DFT results

niobium(IV) sulfide (NbS<sub>2</sub>), atomically thin sheet | PET-MAD-S 1.6 (machine-learned potential) | mean in-plane Young's modulus of the sheet: 64.81 N/m